We ran r2SCAN meta-GGA on an extra Mo atom in amorphous Hf41Si11N48 (relaxed from the largest voids, mean over sites) (remark: this method missed its lab check; a learned potential made the glass; single hops understate the barrier to diffusion) and found that its lowest single-hop migration barrier is 1.69 eV and its E_sol(TS) of the lowest-barrier hop, ref. bulk Mo is 3.03 eV.